- α-cristobalite SiO₂(101) with a single-silanol surface concentration of 4.9 × 10¹⁴ cm⁻², reaction O-WF5* + glycol → O-WF4(OCH2CH2OH)* + HF (co-reactant's ligand exchange; following O-H* + WF6 → O-WF5* + HF; the grafted W is bonded to one O of the surface), 1.63 nm² cell: HSE06-D3(BJ)//r2SCAN+rVV10 calculated initial band gap E_g of the thin slab with its surface states 4.51 eV, energy of the slab's highest occupied state with respect to vacuum prior to reaction -9.41 eV, vacuum-aligned lowest empty level of the slab before the surface reaction -4.90 eV, calculated gap between the highest occupied and lowest unoccupied levels of the thin slab at the transition state (surface states included) 4.78 eV, calculated thin-slab band gap including surface states after the reaction and removal of any gaseous product 4.89 eV, highest occupied level of the slab relative to the vacuum level after the reaction and removal of any gaseous product -8.74 eV
- amorphous Si₃N₄ with F and NH surface densities of 4.3 and 4.3 nm⁻², respectively, etch step (*N)2(*NH)SiF + HF(g) + H2O(g) → (*N)(*NH)SiF2 + *NH + H2O(g) (HF breaking the Si-N back bond (to *N), with H2O as the proton's relay), at the Si that starts bonded to F at 1.59, N at 1.69, N at 1.80 and N at 1.84 Å, whose 1.80 Å bond breaks, 1.16 nm² cell: HSE06-D3(BJ)//r2SCAN+rVV10 (remark: one patch of a glass that a learned potential made; one site of one small amorphous model; the surface is metastable, as it has a lower form) calculated energy gap E_g of the thin slab with its surface states prior to the reaction 4.97 eV, energy of the highest occupied state of the initial slab, referenced to vacuum -6.93 eV, LUMO level of the slab before the etch step (E_vac = 0) -1.96 eV, calculated gap between the highest occupied and lowest unoccupied levels of the thin slab at the TS, including surface states 5.04 eV
- hydroxylated monoclinic HfO₂(001), with 7.6 bridging OH per nm², reaction O-AlEt2* + H2O → O-AlEt(OH)* + C2H6 (co-reactant's ligand exchange; following O-H* + AlEt3 → O-AlEt2* + C2H6; the grafted Al is bonded to two O of the surface), 1.06 nm² cell: HSE06-D3(BJ)//r2SCAN+rVV10 calculated initial band gap E_g of the thin slab with its surface states 4.21 eV, energy of the slab's highest occupied state with respect to vacuum prior to reaction -6.37 eV, vacuum-aligned lowest empty level of the slab before the surface reaction -2.17 eV, calculated gap between the highest occupied and lowest unoccupied levels of the thin slab at the transition state (surface states included) 5.33 eV, calculated thin-slab band gap including surface states after the reaction and removal of any gaseous product 5.17 eV, highest occupied level of the slab relative to the vacuum level after the reaction and removal of any gaseous product -7.06 eV
- Si(111), with one F on each top Si atom, etch step (*Si)2SiF2 + Br2(g) → (*Si)SiBrF2 + *SiBr (Br2 breaking the Si-Si back bond; once the site has reacted with 1 F2), 1.15 nm² cell: HSE06-D3(BJ)//r2SCAN+rVV10 (remark: an adsorbed atom starts beneath the surface; its k-points omit Γ, so the gap may be too wide; other bonds change too) calculated thin-slab band gap including surface states with the products adsorbed 1.84 eV
- Ge(110) with a monolayer of H (one on each outermost Ge atom), etch step (*Ge)(*GeH)GeF2 + F2(g) → (*GeH)GeF3 + *GeF (F2 breaking the Ge-Ge back bond; once the site has reacted with 1 HF), 1.36 nm² cell: HSE06-D3(BJ)//r2SCAN+rVV10 (remark: its k-points omit Γ, so the gap may be too wide) calculated energy gap E_g of the thin slab with its surface states prior to the reaction 2.40 eV, energy of the highest occupied state of the initial slab, referenced to vacuum -5.42 eV, LUMO level of the slab before the etch step (E_vac = 0) -3.01 eV, calculated thin-slab band gap including surface states after the reaction step and removal of any gaseous product 2.45 eV, highest occupied energy level of the slab relative to vacuum after the reaction step and removal of any gaseous product -6.10 eV, lowest unoccupied orbital energy ε_LUMO of the slab relative to E_vac (post-step, any volatile product removed) -3.65 eV